DFT results

HSE06+D3 gives gamma-Ag3SI a calculated band gap of 1.56 eV. Experimentally, Ag3SI (β, Pm-3m) has an optical gap of 1.11 eV (298 K, annealed, photoacoustic spectroscopy).
PBEsol+DMFT at 600 K gives CuLa2O4 (space group No. 64) (double counting: following, kelvin: 600) a magnetic-ion contribution to the states at the poorer edge of that gap of 70 %.